First-principles data

- Ni2B [I4/mcm], Al substituting for B, 6.25% Al: DFT (PBEsol) N(E) within ~0.4 eV of EF 0.663 states/eV per atom